DFT results

Crystal & Symmetry & System & Theory & Remark & Result \\
\hline
K$_2$H$_6$PbO$_6$ & R-3 & point defect In$_{Pb}$, 1 in 4 & HSE06 & - & computed largest spacing between adjacent energy levels near the Fermi level 3.214 eV; computed energy separation between the highest filled and lowest empty states 0.364 eV; total magnetization of the cell 1 μB; maximum local spin moment 0.137 μB \\
Cu$_2$GeSe$_3$ & P31m & - & r2SCAN+SOC & - & DOS within ~0.4 eV of E$_F$ 0.437 states/eV per atom \\
YRh$_2$Sn & P6$_3$/mmc & - & PET-OMAD-S (machine-learned potential) & - & minimum optical phonon frequency ω$_{min}$ at the Γ point (imaginary modes negative) 62.95 1/cm \\
Mg$_6$CrMnO$_8$ & P4/mmm & point defect V$_{O}^{0}$ (next to 4 Mg and 2 Mn), 32-atom cell, from the pure elements & r²SCAN & - & formation enthalpy 6.24 eV \\
ordered In$_{0.25}$Al$_{0.75}$P$_{0.5}$As$_{0.5}$ & P3m1 & point defect S$_{P}$ (next to 1 Al and 3 In), 1 in 18 & r²SCAN & - & computed largest spacing between adjacent energy levels near the Fermi level 1.828 eV; computed energy separation between the highest filled and lowest empty states 0.000 eV \\
MnFeHfSi2 & I-4m2 & - & r²SCAN & - & computed bandgap energy 0.00 eV \\
Fe$_2$Mn & P-3m1 & - & PET-OMat-S (machine-learned potential) & - & average volume per atom 11.2 Å3/atom \\
SrBe$_2$PAs(100) surface & I4mm & 7.4 Å film & PBEsol & doubtful: the cells may differ in a second way, such as a distortion that only some of them made, so their differences needn't come from the stated change & computed bandgap energy 0.67 eV \\
Li$_2$CuAs & P-3m1 & point defect Zn$_{Li}$, 1 in 36 & r²SCAN & - & a 4.158 angstrom; unit-cell edge length c 7.891 angstrom; average nearest-neighbor distance at the 11-coordinate dopant site 2.701 angstrom; ΔV$_{atom}$/V$_{atom}$ -0.233 % \\
CsKZnSn & P2$_1$/m & point defect Sn$_{i}^{0}$, 32-atom cell, from the pure elements & HSE06 & - & formation enthalpy 1.22 eV \\
SrRu$_2$O$_6$ & P-31m & point defect F$_{O}$, 1 in 18 & r²SCAN & doubtful: the cells may differ in a second way, such as a distortion that only some of them made, so their differences needn't come from the stated change & energy of substitution -3.17 eV \\
Y$_3$Pt$_2$Au$_3$ & P31m & point defect Pt$_{Au}^{0}$, 24-atom cell & r²SCAN & - & DOS within ~0.4 eV of E$_F$ 0.512 states/eV per atom \\